Computed values

- LaIrZn (space group P-6m2), +0.8% uniaxial strain along [1-100]: PET-MAD-S 1.6 (machine-learned potential) lowest optical phonon frequency at Γ (imaginary shown as negative) 54.90 cm^-1
- rhombohedral AlB4P3As2 (space group #160): revTPSS (remark: doubtful: it includes the strain energy of another functional's geometry) E_form -0.13 eV atom⁻¹
- orthorhombic selenium dioxide (SeO2) (space group #26), +1% uniaxial deformation along [010]: DD-r2SCANH calculated E_gap 6.39 eV
- tetragonal vanadium digermanide (VGe2) (space group #139): MS2 atomic volume 14.2 Å^3/atom
- Ga5P4Sb (space group Cm): vdW-DF2 (remark: doubtful) direction-averaged hole mass mh (harmonic mean) 0.164 mₑ
- monoclinic yttrium niobate (YNbO4) (space group #13): HSE06+BSE lowest direct exciton binding energy 1.084 eV, n(589 nm) with excitonic effects 2.242
- orthorhombic Ca4TeSeF4 (space group #65), biaxial ε∥ = +2%, (001) plane: PET-OMAD-S (machine-learned potential) lowest optical phonon frequency at Γ (imaginary shown as negative) -67.59 cm^-1
- orthorhombic CsClF2 (space group #58): PET-MAD-S 1.6 (machine-learned potential) G_VRH 5.86 GPa, polycrystalline Young's modulus (Hill) 15.26 GPa, VRH Poisson's ratio 0.303, vL (polycrystal) 2.519 km/s, S-wave velocity of the polycrystalline material 1.340 km/s, elastic Debye temperature θD 150.0 K
- tetragonal SnHg2MgTe4 (space group #82): DFT-HSE06 calculated E_gap 0.94 eV
- orthorhombic CaYC4 (space group #65): DFT-HSE06 atomic volume 14.5 Å^3/atom
- rhombohedral CaMgSbCl (space group #166): r2SCAN+D3(BJ) (remark: without LO-TO splitting) highest phonon wavenumber at q = 0 (without LO–TO splitting) 270 cm^-1
- L21 YAg2In: LDA (VWN) electronic DOS in a window of about ±0.2 eV centered on the Fermi energy 0.364 states/eV per atom, Fermi velocity averaged over the Fermi surface 7.250 10⁵ m/s